DFT (LDA) gives the Ca-Al compound CaAl2 [#166] (remark: doubtful: it relaxed to a cell whose proportions differ from the given one's by over 8%) a density of states N(E) averaged over approximately E_F ± 0.2 eV of 0.546 states/eV per atom and a mean Fermi speed of 6.396 10⁵ m/s.

DFT (r2SCAN) gives the Ru-Co-Ni compound RuCoNi2 [#44] (-1.5% uniaxial strain along [001]) a density of states N(E) averaged over approximately E_F ± 0.2 eV of 0.889 states/eV per atom, a mean Fermi speed of 3.039 10⁵ m/s, a DOS spin polarization near E_F of -52.19 % and a largest on-site spin moment of 1.861 Bohr magnetons.

BLYP gives SiC [P-4m2] (+1% biaxial strain in the (001) plane, other dimensions held) a density of states N(E) averaged over approximately E_F ± 0.2 eV of 0.280 states/eV per atom.

HSEsol+SOC predicts that the Ru-Co-Ag-Al compound RuCoAg2Al6 [#156] (-3.6% biaxial strain in the (10-10) plane, other dimensions held) has a density of states N(E) averaged over approximately E_F ± 0.2 eV of 0.260 states/eV per atom, a strain energy of 44.31 meV/atom and a mean in-plane stress σ_∥ (positive = tensile) of -13.85 GPa.

DFT (PBEsol) gives TeSe [F-43m] a density of states N(E) averaged over approximately E_F ± 0.2 eV of 0.957 states/eV per atom, a mean Fermi speed of 4.737 10⁵ m/s and an energy difference ΔE with respect to the P1 phase of 507.7 meV/atom.

vdW-DF3-opt1 predicts that the tantalum silicide Ta2Si [#140] (+2.4% uniaxial strain along [110]) has a density of states N(E) averaged over approximately E_F ± 0.2 eV of 0.577 states/eV per atom, a strain energy of 7.967 meV/atom and a uniaxial stress σ (positive in tension) of 6.747 GPa.

hybrid DFT (HSE06) predicts that the gold lead antimonide AuPbSb [#216] (on the lattice of AuSnSb) has a density of states N(E) averaged over approximately E_F ± 0.2 eV of 0.180 states/eV per atom and a mean Fermi speed of 8.146 10⁵ m/s.

vdW-DF2 predicts that PdInSb4 [P4/mmm] has a density of states N(E) averaged over approximately E_F ± 0.2 eV of 0.447 states/eV per atom.

rSCAN gives the scandium nickel oxide ScNiO3 [#161] a density of states N(E) averaged over approximately E_F ± 0.2 eV of 0.142 states/eV per atom, a DOS spin polarization near E_F of 100 % and a largest on-site spin moment of 0.940 Bohr magnetons.

vdW-DF2 predicts that MgLa4Ag2Zn [R-3m] has a density of states N(E) averaged over approximately E_F ± 0.2 eV of 1.322 states/eV per atom.

MS1 predicts that the Y-Hg-Al compound Y2HgAl [#123] has a density of states N(E) averaged over approximately E_F ± 0.2 eV of 0.496 states/eV per atom and a mean Fermi speed of 4.429 10⁵ m/s.

DFT (r2SCAN) predicts that the Au-Zn compound Au5Zn3 [#123] (+0.5% biaxial strain in the (001) plane) has a density of states N(E) averaged over approximately E_F ± 0.2 eV of 0.224 states/eV per atom, a strain energy of 0.194 meV/atom and a mean in-plane stress σ_∥ (positive = tensile) of 0.410 GPa.

rVV10 gives In3Te4 [R-3m] (+1.6% uniaxial strain along [1-100], other dimensions held) a density of states N(E) averaged over approximately E_F ± 0.2 eV of 0.271 states/eV per atom, a strain energy of 1.663 meV/atom and a uniaxial stress σ (positive in tension) of 0.998 GPa.

rMS-RPBEl predicts that the cerium molybdenum oxide Ce2MoO6 [#121] has a density of states N(E) averaged over approximately E_F ± 0.2 eV of 0.951 states/eV per atom, a DOS spin polarization near E_F of 99.42 % and a largest on-site spin moment of 0.874 Bohr magnetons.

DFT (LDA) gives the tantalum gallium chloride Ta2GaCl6 [#12] (-1.5% biaxial strain in the (001) plane, other dimensions held) a density of states N(E) averaged over approximately E_F ± 0.2 eV of 0.182 states/eV per atom.

WC predicts that D03 Cu3Al (+1.5% biaxial strain in the (110) plane, other dimensions held) has a density of states N(E) averaged over approximately E_F ± 0.2 eV of 0.272 states/eV per atom, a mean Fermi speed of 11.66 10⁵ m/s, a strain energy of 7.154 meV/atom and a mean in-plane stress σ_∥ (positive = tensile) of 5.763 GPa.

HISS gives the niobium vanadium chromium nitride Nb3VCrN5 [#160] a density of states N(E) averaged over approximately E_F ± 0.2 eV of 0.166 states/eV per atom, a DOS spin polarization near E_F of -41.64 % and a largest on-site spin moment of 2.611 Bohr magnetons.

hybrid DFT (HSE06) predicts that Y3C2 [R-3m] has a density of states N(E) averaged over approximately E_F ± 0.2 eV of 0.199 states/eV per atom, a VRH shear modulus G of 18.91 GPa, a Hill-averaged Young's modulus of 51.09 GPa, a C11 of 170.1 GPa, a C12 of 47.89 GPa and a C13 of 10.45 GPa.

DFT (r2SCAN) gives TaNb6 [I4/mmm] (+2.4% biaxial strain in the (001) plane) a density of states N(E) averaged over approximately E_F ± 0.2 eV of 1.494 states/eV per atom and a mean in-plane stress σ_∥ (positive = tensile) of 4.548 GPa.

BLYP predicts that NbSi2O6 [#162] has a density of states N(E) averaged over approximately E_F ± 0.2 eV of 0.623 states/eV per atom.

DFT (PBEsol) gives the Co-Ni-Cu compound CoNi3Cu2 [#156] (-1.2% uniaxial strain along [11-20]) a density of states N(E) averaged over approximately E_F ± 0.2 eV of 0.970 states/eV per atom, a DOS spin polarization near E_F of -61.85 %, a largest on-site spin moment of 1.660 Bohr magnetons, a strain energy of 1.331 meV/atom and a uniaxial stress σ (positive in tension) of -3.379 GPa.

optB88-vdW predicts that the rhodium lead sulfide Rh3Pb2S2 [#166] has a density of states N(E) averaged over approximately E_F ± 0.2 eV of 0.519 states/eV per atom.

HSE03 predicts that the Lu-Cu compound LuCu4 [#87] has a density of states N(E) averaged over approximately E_F ± 0.2 eV of 0.288 states/eV per atom.

DFT (PBEsol) predicts that the La-Zn-Ga compound LaZnGa3 [#119] (+1.8% shear strain between [100] and [001]) has a density of states N(E) averaged over approximately E_F ± 0.2 eV of 0.271 states/eV per atom, a strain energy of -0.038 meV/atom and a tangential stress of 0.291 GPa.

DFT (PBEsol) predicts that the V-Cr-Co-Rh compound VCr2CoRh4 [#139] (at 6 GPa) (remark: doubtful) has a density of states N(E) averaged over approximately E_F ± 0.2 eV of 1.103 states/eV per atom, a DOS spin polarization near E_F of 27.93 % and a largest on-site spin moment of 1.287 Bohr magnetons.

DFT (r2SCAN) predicts that the chromium nitride Cr2N [#141] has a density of states N(E) averaged over approximately E_F ± 0.2 eV of 0.974 states/eV per atom and an energy difference ΔE with respect to the P-31m phase of 67.39 meV/atom.

DFT (r2SCAN) predicts that Co2Pd2Cu3 [Imm2] has a density of states N(E) averaged over approximately E_F ± 0.2 eV of 0.572 states/eV per atom, a DOS spin polarization near E_F of -49.05 % and a largest on-site spin moment of 2.097 Bohr magnetons.

DFT (r2SCAN) predicts that the Sr-Hg-In-Ga compound Sr2Hg2InGa5 [#5] has a density of states N(E) averaged over approximately E_F ± 0.2 eV of 0.282 states/eV per atom.

DFT (r2SCAN) predicts that D019 Ti3Sn (+1.5% uniaxial strain along [0001], other dimensions held) (remark: doubtful: the average over energy may be far from the value at the Fermi level itself, and can even change the other way) has a density of states N(E) averaged over approximately E_F ± 0.2 eV of 1.059 states/eV per atom.

WC gives the Nb-W-Co compound NbW2Co4 [#107] (on the lattice of NbW2Mo4) a density of states N(E) averaged over approximately E_F ± 0.2 eV of 1.804 states/eV per atom, a DOS spin polarization near E_F of -34.61 % and a largest on-site spin moment of 1.898 Bohr magnetons.

HSE12s gives the Y-Ag-Al compound YAgAl [#187] a density of states N(E) averaged over approximately E_F ± 0.2 eV of 0.355 states/eV per atom and an energy difference ΔE with respect to the Imm2 phase of 17.85 meV/atom.

rVV10 predicts that Nb2CSe2 [#166] (started as C2/m) has a density of states N(E) averaged over approximately E_F ± 0.2 eV of 0.234 states/eV per atom and an energy difference ΔE with respect to the P-3m1 phase of 2.83 meV/atom.